acac_ad + CH3OH_ad → Hacac_ad + CH3O_ad on the (0001) surface of Ru, Hacac: acetylacetone (enol), acac: acetylacetonate by r2SCAN+rVV10//rev-vdW-DF2 (remark: not checked against measurements) => reaction energy E_rxn, non-interacting separate adsorbates -0.10 eV